First-principles data

r2SCAN+U run on Zn4CoO5 [P3m1] finished: bulk modulus B = 149 GPa
an optimally tuned hybrid with spin-orbit coupling run on Ag₂BeSiTe₄ [I4̄] finished: calculated Eg = 1.8 eV